First-principles data

* cobalt monosilicide [P2₁3], bound B–vacancy pair, with the vacancy on the Co site,, B adjacent to 3 Co and 4 Si: r2SCAN+rVV10 on rescaled r2SCAN geometries (remark: not checked against measurements) binding energy of interstitial B to the vacancy (positive if they attract, without zero-point energy) 0.47 eV, binding energy of interstitial B to the vacancy (positive if they attract, with zero-point energy from r2SCAN) 0.52 eV
* MoSi2 [I4/mmm], B trapped at a vacancy of Si, B next to 5 Si and 5 Mo: r2SCAN (remark: not checked against measurements) binding energy of interstitial B to the vacancy (positive if they attract, without zero-point energy) 2.82 eV, binding energy of interstitial B to the vacancy (positive if they attract, with zero-point energy) 2.88 eV
* intermetallic Ni₂Al₃ [P3̄m1], bound B–vacancy pair, with the vacancy on the Ni site,, B adjacent to 8 Al and 3 Ni: r2SCAN+rVV10 on rescaled r2SCAN geometries (remark: not checked against measurements; the lowest interstitial has a host atom off its site, which may take a high barrier to reach; in the undisturbed crystal it would dissolve less, bind to vacancies more strongly and perhaps move faster) binding energy of interstitial B to the vacancy (positive if they attract, without zero-point energy) 1.32 eV, binding energy of interstitial B to the vacancy (positive if they attract, with zero-point energy from r2SCAN) 1.32 eV